| Compound | Symmetry | Case | Method | Result |
|---|---|---|---|---|
| antifluorite Rb2O | - | - | r2SCANh | calculated VBM–CBM gap 2.5 eV |
| TiTa3C4 | Pm-3m | - | r²SCAN | bulk elastic modulus 323 GPa |
| orthorhombic Au3InBi2(310) surface | Cmcm, #63 | - | r²SCAN | specific surface energy 0.5 J/m² |
| monoclinic Fe6GeB2 | C2/m, #12 | - | r²SCAN | density ρ 7.71 g cm⁻³; ΔE vs. competing phases 46 meV per atom; atomization energy per atom 5.05 eV/atom; density of states at the Fermi level 0.47 per eV per atom |
| tetragonal YZrGa | I4/mmm, #139 | - | r²SCAN | elastic shear modulus 42 GPa; Young's modulus of elasticity 106 GPa |
| Ti2Fe4Al3 | R-3m | no spin | r²SCAN | E_f -0.1 eV/atom |
| rhombohedral ZrSnO3 | R-3, #148 | - | AMSET (on r2SCAN's bands) | electron mobility in the cell 20.5 cm²/Vs; μ_p in the cell 78.0 cm²/Vs |
| monoclinic K2AsS3 | C2/m, #12 | - | r²SCAN | magnetization M 0.0 μB per atom |
| monoclinic Ca3Si2As4 | P21/c, #14 | - | HSE | calculated VBM–CBM gap 1.4 eV |
| LuRh | Pm-3m | - | r²SCAN | E_f -1.0 eV/atom |
| rhombohedral AlSi6As | R3m, #160 | - | r2SCAN+rVV10 | E_f 0.0 eV/atom |
| Mg2Ni7 | C2/m | (20-1) surface | GGA-PBEsol | specific surface energy 2.0 J/m² |